Computed values

HISS gives an O vacancy with 2 F atoms added near the interface between Al2O3 and cation-terminated In0.5Ga0.5As(001) (interface 1 (cation-terminated upper (001) face of In0.5Ga0.5As under Al2O3), 0.1 Å into In0.5Ga0.5As) (remark: one site in one model; shallow levels aren't counted; a nearby site is lower; a lower state of another sort isn't counted) a stable charge state across the In0.5Ga0.5As band gap of 0.00 e.
HISS predicts that H_i near the interface of In0.5Ga0.5As grown pseudomorphically on InP(001) (7.0 Å into InP off interface 1, relaxed to 1 P bond(s) at charge +1 and to 1 In bond(s) at charge -1) (remark: one site in one model; shallow levels aren't counted; its depth differs with its charge) has a stable charge state across the In0.5Ga0.5As band gap of 1 e.